Computed values

According to rSCAN, Mo in Im-3m has a density of states within about 0.2 eV of the Fermi energy of 0.581 states/eV per atom and a ⟨vF⟩ of 8.319 10⁵ m/s. According to DFT (r2SCAN), InLaN2 in P4/mmm (under 12 GPa pressure) has a density of states within about 0.2 eV of the Fermi energy of 0.183 states/eV per atom. According to DFT (PBEsol), Ga2Ce in P6/mmm (remark: doubtful) has a density of states within about 0.2 eV of the Fermi energy of 1.947 states/eV per atom and a spin polarization near EF of 60.20 %. At the DFT (PBE) level, PdPt3GeSi3 in Pm ((010)-plane biaxial strain: -1.5%) shows a density of states within about 0.2 eV of the Fermi energy of 0.246 states/eV per atom, an E(ε) − E(0) of 4.549 meV/atom and an avg. in-plane stress (+ = tension) of -3.104 GPa. At the DFT (PBEsol) level, NiPtGeSi in Pm (under 5 GPa pressure) shows a density of states within about 0.2 eV of the Fermi energy of 0.256 states/eV per atom. According to AM05, MgZn in Pm-3m has a density of states within about 0.2 eV of the Fermi energy of 0.317 states/eV per atom and a ⟨vF⟩ of 12.85 10⁵ m/s. At the DFT (PBE) level, Pd2Pt2GeSi3 in Pm shows a density of states within about 0.2 eV of the Fermi energy of 0.251 states/eV per atom. According to PBE+D3(BJ), CuBiTe2 in R3m (at 3 GPa) has a density of states within about 0.2 eV of the Fermi energy of 0.358 states/eV per atom and a ⟨vF⟩ of 4.294 10⁵ m/s. At the DFT (PBEsol) level, half-Heusler LuPtBi in F-43m shows a density of states within about 0.2 eV of the Fermi energy of 0.062 states/eV per atom. According to DFT (PBEsol), B11 TiAg in P4/nmm (+2.25% uniaxial strain along [001]) has a density of states within about 0.2 eV of the Fermi energy of 0.571 states/eV per atom, a ⟨vF⟩ of 3.110 10⁵ m/s, an E(ε) − E(0) of 2.205 meV/atom and a σ_uniaxial (tensile > 0) of 1.893 GPa. According to DFT (PBEsol), GeSiC in Imm2 ((001)-plane biaxial strain: +1%) has a density of states within about 0.2 eV of the Fermi energy of 0.075 states/eV per atom, an E(ε) − E(0) of 1.602 meV/atom and an avg. in-plane stress (+ = tension) of 2.085 GPa. According to DFT (PBE), FeMn2CSn in P4/mmm (uniaxial strain ∥ [100]: -1.5%) has a density of states within about 0.2 eV of the Fermi energy of 0.910 states/eV per atom, a spin polarization near EF of -21.12 %, a largest atomic spin magnetic moment of 1.323 μ_B, an E(ε) − E(0) of 2.655 meV/atom and a σ_uniaxial (tensile > 0) of -4.983 GPa.